Simulation summary

Q: What does DFT (r2SCAN) give for YRuPdSi2 [I-4m2]?
A: The heat of formation is -0.97 eV atom⁻¹.

Q: What does WC give for TaWPd6 [Cmmm] (remark: doubtful: it includes the strain energy of another functional's geometry)?
A: The heat of formation is -0.29 eV atom⁻¹.

Task: estimate the hybrid DFT (HSE06) result for Ca2PdZn3 [R-3m].
Answer: heat of formation -0.44 eV atom⁻¹

Q: What does DFT (r2SCAN) give for TaWMo2C4 [P3m1]?
A: The heat of formation is -0.24 eV atom⁻¹.

Task: estimate the SevenNet-l3i5 (machine-learned potential) result for PbMgBiH [P4/nmm].
Answer: heat of formation 0.16 eV atom⁻¹

Q: What does DFT (LDA) give for CaNi4S4O4 [C2/m] (remark: doubtful: it includes the strain energy of another functional's geometry)?
A: The heat of formation is -0.97 eV atom⁻¹.

Q: What does SevenNet-0 (machine-learned potential) give for ZrRuFePb [F-43m]?
A: The heat of formation is -0.07 eV atom⁻¹.

Q: What does SevenNet-l3i5 (machine-learned potential) give for PdNi2Al3 [P4/mmm]?
A: The heat of formation is -0.74 eV atom⁻¹.

Task: estimate the DFT (PBEsol) result for ZnNbF6 [P312].
Answer: heat of formation -2.66 eV atom⁻¹

Q: What does r2SCAN+rVV10 give for GaSb4P2As3 [Imm2] (remark: doubtful: it includes the strain energy of another functional's geometry)?
A: The heat of formation is 0.24 eV atom⁻¹.

Task: estimate the OFR2 result for In4AlP4Sb [Imm2] (remark: doubtful: it includes the strain energy of another functional's geometry).
Answer: heat of formation -0.31 eV atom⁻¹

Task: estimate the hybrid DFT (HSE06) result for Ag3InAl2Se6 [I-4].
Answer: heat of formation -0.70 eV atom⁻¹

Q: What does DFT (r2SCAN) give for Fe3TiSi2 [P-3m1]?
A: The heat of formation is -0.46 eV atom⁻¹.

Task: estimate the hybrid DFT (HSE06) result for Sr2ZnCdO2Te2 [Cm] (remark: doubtful: it includes the strain energy of another functional's geometry).
Answer: heat of formation -1.66 eV atom⁻¹

Task: estimate the r2SCAN+rVV10 result for Rh2Ga2Ge [P-3m1].
Answer: heat of formation -0.51 eV atom⁻¹

Task: estimate the DFT (r2SCAN) result for As2Se5 [Fdd2].
Answer: heat of formation -0.07 eV atom⁻¹

Q: What does r2SCAN+D3(BJ)-ATM give for In4BiSb3S12 [Pm]?
A: The heat of formation is -0.64 eV atom⁻¹.

Q: What does hybrid DFT (HSE06) give for CaH4O2BrCl [Imm2]?
A: The heat of formation is -1.54 eV atom⁻¹.

Q: What does DFT (PBEsol) give for Tl3CO3F [P63/m]?
A: The heat of formation is -1.27 eV atom⁻¹.

Task: estimate the hybrid DFT (HSE06) result for LaP2O4I [P4/mmm] (remark: doubtful: it includes the strain energy of another functional's geometry).
Answer: heat of formation -1.39 eV atom⁻¹

Q: What does DFT (PBEsol) give for K3MgCuBiO6 [C2]?
A: The heat of formation is -1.40 eV atom⁻¹.

Task: estimate the DFT (LDA) result for Ca2Au2SeTeF2 [P4mm].
Answer: heat of formation -1.93 eV atom⁻¹

Q: What does DFT (PBEsol) give for GaAl4BN6 [Cm]?
A: The heat of formation is -1.16 eV atom⁻¹.

Task: estimate the MACE-MPA-0 (machine-learned potential) result for SrCaSn2O6 [Imm2].
Answer: heat of formation -2.37 eV atom⁻¹

Q: What does PET-OMAD-S (machine-learned potential) give for ordered Hf2.5Zr0.5As4 [I-4]?
A: The heat of formation is -0.88 eV atom⁻¹.

Task: estimate the hybrid DFT (HSE06) result for CdZn2Se2Te [P3m1] (remark: doubtful: it includes the strain energy of another functional's geometry).
Answer: heat of formation -0.69 eV atom⁻¹

Q: What does hybrid DFT (HSE06) give for BaMgS2O8 [R-3] (remark: doubtful: it includes the strain energy of another functional's geometry)?
A: The heat of formation is -2.18 eV atom⁻¹.

Task: estimate the GAM result for AsSeCl [P63mc] (remark: doubtful: it includes the strain energy of another functional's geometry).
Answer: heat of formation -0.28 eV atom⁻¹

Task: estimate the r2SCAN+D4 result for KNa2CdH5 [Immm].
Answer: heat of formation -0.17 eV atom⁻¹

Task: estimate the hybrid DFT (HSE06) result for ScZr4In [Cmmm].
Answer: heat of formation -0.19 eV atom⁻¹

Q: What does PET-OMat-S (machine-learned potential) give for GaAl4N2P3 [I-4m2]?
A: The heat of formation is -0.66 eV atom⁻¹.

Task: estimate the TPSS result for YScCuAg [P4mm] (remark: doubtful: it includes the strain energy of another functional's geometry).
Answer: heat of formation -0.24 eV atom⁻¹